cyclo[C(C(C)(CH3))CHCHC(CO)CHCH](ads) → cyclo[C(C(C)(CH2))CHCHC(CO)CHCH](ads) + H(ads) on Ru(10-11) | rev-vdW-DF2 (remark: this method missed its lab check) | E_a from the adsorbed reactant 0.68 eV
reaction SiOCH(CH2N(CH3)2)(CH3)* → dmap* + Si* on Ni(111), dmap: 1-dimethylamino-2-propoxide | optB88-vdW//rev-vdW-DF2 (remark: the same calculation in rev-vdW-DF2 missed its lab check) | E_a from the adsorbed reactant 1.08 eV
the reaction H2O* → OH* + H* on Si-terminated tetragonal MoSi2(112) | r²SCAN+rVV10//rev-vdW-DF2 (remark: the same calculation in rev-vdW-DF2 missed its lab check) | E_a from the adsorbed reactant 0.43 eV | transition-state energy relative to the gas-phase reactant -0.13 eV
the reaction CH2CH* → CH2C* + H* on Ni/Si-terminated NiSi(010) (axes b < a < c) | r²SCAN+rVV10//rev-vdW-DF2 (remark: the same calculation in rev-vdW-DF2 missed its lab check; the barrier may be too low, as DFT didn't follow the whole path) | E_a from the adsorbed reactant 1.04 eV
splitting of CH3C(CH2)(CH3)N* into CH3C(CH3)N* and CH2* on the TaSi2(10-12) surface with silicon as the outermost layer | r²SCAN+rVV10//rev-vdW-DF2 (remark: the same calculation in rev-vdW-DF2 missed its lab check; the barrier may be far too high, as the path may not begin at the reactant's lowest pose) | E_a from the adsorbed reactant 1.43 eV
the reaction NiCl* → Ni* + Cl* on Al/Ni-terminated NiAl(110) precovered with 7.5 Al(CH3) per nm², 0.94 nm² cell | r²SCAN+rVV10//rev-vdW-DF2 (remark: the same calculation in rev-vdW-DF2 missed its lab check on clean surfaces' barriers; the layer rearranges into a higher form than its reference, and a lower one may exist; an adsorbed state may be short-lived; the barrier may be too high, as the path starts above the reactants' lowest state; a reactant or product has no intact minimum) | E_a from the adsorbed reactant 1.07 eV
elementary step CH3CCHCCH2* → CH2CCHCCH2* + H* at the Al/Sc-terminated (111) surface of Al3Sc | optB88-vdW//rev-vdW-DF2 (remark: the same calculation in rev-vdW-DF2 missed its lab check) | E_a from the adsorbed reactant 0.88 eV
SiHN(CH3)2(ads) → N(CH3)2(ads) + SiH(ads) on Mo(321) | RPBE//rev-vdW-DF2 (remark: further bonds break past the saddle) | E_a from the adsorbed reactant 0.23 eV
elementary step BHOC(CH3)(CHC(CH3)(O))(ads) → acac(ads) + BH(ads) on the Co(0001) surface, acac: acetylacetonate | RPBE//rev-vdW-DF2 | E_a from the adsorbed reactant 1.18 eV
surface reaction Co(CH2CHCH2)(CO)3_ads → Co(CO)3_ads + CH2CHCH2_ads at the Al/Co-terminated (110) surface of CoAl | r²SCAN+rVV10//rev-vdW-DF2 (remark: the same calculation in rev-vdW-DF2 missed its lab check; the program warned about an electronic state; the slab's lower magnetic state isn't used) | E_a from the adsorbed reactant 0.60 eV | transition-state energy relative to the gas-phase reactant -0.21 eV
*CH2 → *CH + *H on NiSi2(111) (Si-terminated) | r²SCAN+rVV10//rev-vdW-DF2 (remark: the same calculation in rev-vdW-DF2 missed its lab check) | E_a from the adsorbed reactant 1.66 eV
Al(CH3CH(CH2)CH3)(Me-amd)_ad → Al(Me-amd)_ad + CH3CH(CH2)CH3_ad on an IrAl(110) slab with a mixed Al/Ir top layer, Me-amd: N,N'-dimethylacetamidinate | RPBE//rev-vdW-DF2 | E_a from the adsorbed reactant 0.80 eV
reaction AlH(iPr-amd)* → AlH* + iPr-amd* on Al-terminated θ-CuAl2(001), iPr-amd: N,N'-diisopropylacetamidinate | RPBE//rev-vdW-DF2 (remark: the saddle has no imaginary mode on a rigid slab) | E_a from the adsorbed reactant 1.17 eV
SiBr2I2* → SiBrI2* + Br* on Si-terminated TiSi(210) (b < c < a) | rev-vdW-DF2 (remark: this method missed its lab check; an adsorbate has partly split; an earlier saddle may be higher; it probably has a faster way to split; the saddle is mainly another motion than the bond's breaking) | E_a from the adsorbed reactant 0.13 eV
splitting of SiH2CH3* into CH3* and SiH2* on the Mo3Si(110) surface with silicon as the outermost layer | optB88-vdW//rev-vdW-DF2 (remark: the same calculation in rev-vdW-DF2 missed its lab check) | E_a from the adsorbed reactant 0.99 eV
cyclo[C(CH3)CH2CH2CH2CH]* + * → cyclo[C(CH3)CH2CH2CHCH]* + H* over Ir(111) | rev-vdW-DF2 (remark: this method missed its lab check) | E_a from the adsorbed reactant 0.44 eV | transition-state energy relative to the gas-phase reactant -0.99 eV